Computed values

With r²SCAN+rVV10, we obtain for the reaction CoCp(CO)2 → C7H4CoO2* + H* (by C-H scission; CoCp(CO)2 = dicarbonyl(cyclopentadienyl)cobalt) at a full inhibitor layer of (dimethylamino)trimethylsilane (bound by SiMe3(NMe2) → SiC5H14N* + ½ H2; 1.9 per nm²) on pristine Ru(0001) (lateral cell area: 1.57 nm²) (remark: the inhibitors move aside, over an unknown barrier) a transition-state C–H distance (reacting atoms) of 1.48 Å, a transition-state H–Ru distance (reacting atoms) of 1.69 Å and a transition-state C–Ru distance (reacting atoms) of 2.15 Å.
With r²SCAN+rVV10, we obtain for the reaction HfCp(NMe2)3 → C11H22HfN3* + H* (by C-H scission; HfCp(NMe2)3 = (cyclopentadienyl)tris(dimethylamido)hafnium) at a full inhibitor layer of diethyl sulfide (bound by Et2S → C2H5S* + C2H5*; 2.7 per nm²) on pristine W(110) (lateral cell area: 1.48 nm²) (remark: the inhibitors move aside, over an unknown barrier) a transition-state C–H distance (reacting atoms) of 1.72 Å, a transition-state H–W distance (reacting atoms) of 1.85 Å and a transition-state C–W distance (reacting atoms) of 2.66 Å.
With r²SCAN+rVV10, we obtain for the reaction Ru(EtCp)2 → C14H17Ru* + H* (by C-H scission; Ru(EtCp)2 = bis(ethylcyclopentadienyl)ruthenium) at a full inhibitor layer of pyridine (bound by pyridine → C5H4N* + ½ H2; 4.7 per nm²), less one molecule per cell, on pristine Cu(111) (lateral cell area: 1.48 nm²) (remark: an unconfirmed saddle) a transition-state C–H distance (reacting atoms) of 1.68 Å, a transition-state H–Cu distance (reacting atoms) of 1.67 Å and a transition-state C–Cu distance (reacting atoms) of 2.05 Å.
With r²SCAN+rVV10, we obtain for the reaction Mo(C6H6)2 → C12H11Mo* + H* (by C-H scission) at a full inhibitor layer of aniline (bound by aniline → C6H6N* + ½ H2; 2.6 per nm²), less one molecule per cell, on pristine Mo(110) (lateral cell area: 1.54 nm²) a transition-state C–H distance (reacting atoms) of 1.47 Å, a transition-state H–Mo distance (reacting atoms) of 1.82 Å and a transition-state C–Mo distance (reacting atoms) of 2.21 Å.